{"formula": "ScNi2B2C", "case": "(100) film, about 8 Å thick (on the ordered crystal's own axes), with Co for the outermost Ni", "xc": "r2SCAN", "work function Φ [eV]": 4.5}
{"formula": "Au6AgIn2", "sg": "P42/mnm", "case": "(100) surface, 8.9 Å film", "xc": "r2SCAN", "work function Φ [eV]": 4.5}
{"formula": "CdO (cadmium oxide)", "sg": "Pm-3n", "case": "(001)-oriented surface, 11.4 Å thick film", "xc": "PBEsol", "work function Φ [eV]": 5.5}
{"formula": "Pd2AuZn", "case": "(110)-cut slab, film thickness ~9 Å", "xc": "r2SCAN", "work function Φ [eV]": 5.0}
{"formula": "Zr2IrZn", "sg": "P21/m", "case": "(010)-oriented surface, 4.3 Å thick film", "xc": "PBEsol", "work function Φ [eV]": 4.1}
{"formula": "Au3Cu", "sg": "R-3m", "case": "(11-20) surface, 4.3 Å film", "xc": "LDA", "work function Φ [eV]": 5.1}
{"formula": "Ti2Rh3Cu", "case": "(10-10)-cut slab, around 7 Å thick, {211} surface in the parent cubic setting, substitutional Mn on the outermost Cu sites", "xc": "HSE06", "work function Φ [eV]": 3.8}
{"formula": "Ti3InN", "sg": "C2/m", "case": "(100) surface, 8.9 Å film", "xc": "r2SCAN", "work function Φ [eV]": 3.9}